ωB97M-V/SMD//B3LYP-D4 predicts that Si-O cleavage by aqueous HF/H₃PO₄ in a Si(OSiH₃)₂(OH)-OSiH₃ cluster representing SiO₂ (extra explicit H2O: 3, etchant: 1 mol/L, preassociated, mechanism: associative) (remark: this method missed its lab check) has an electronic energy of the product complex relative to the separated reactants of -48.9 kJ/mol.
r2SCAN+rVV10 on rescaled rev-vdW-DF2 geometries gives Ru(101̄0) with one Ru atom 3.0 Å below the surface replaced by Sb (remark: the same calculation in rev-vdW-DF2 missed its lab check on pure metals) a substitution energy (Sb taken from gaseous SbH3 minus 3/2 H2, Ru returned to solid Ru) of -0.25 eV and a segregation energy (from the like site 4.6 Å deep, negative if this site is favored) of 0.19 eV.
PBE0-D3(BJ)//ωB97X-D3(BJ) predicts that the gas-phase dissociative electron attachment e⁻ + SnMe3 → SnMe2 + CH3⁻ (remark: not checked against measurements) has a thermochemical threshold energy at 0 K of 1.76 eV.
rev-vdW-DF2 gives the reaction IrCl(CO)3(g) + 1/2 SiH4(g) → Ir(s) + 1/2 SiCl2(g) + 3 CO(g) + H2(g) (remark: this method missed its lab check, putting depositions too far uphill) an electronic reaction energy of 1.83 eV, a reaction free energy with each gas at 1 bar (200 °C) of -0.29 eV, a reaction free energy with each gas at 1 bar (300 °C) of -0.68 eV and a reaction free energy with each gas at 1 bar (400 °C) of -1.08 eV.